Calculated properties

At the rev-vdW-DF2 level, the elementary step CCH₂CH₂CH(O)CHC* + * → CCH₂CHCH(O)CHC* + H* on Ru(0001) (remark: not checked against measurements) shows a reaction energy relative to isolated adsorbed species, without coadsorbate interactions of 0.39 eV.
According to optB88-vdW//rev-vdW-DF2, the cleavage reaction N₂H₄(a) → 2 NH₂(a) on the NH-covered Mo(110) facet (12.5 NH per square nanometre) (1.12 nm² cell) (remark: not checked against measurements) has a reaction energy relative to isolated adsorbed species, without coadsorbate interactions of -2.37 eV.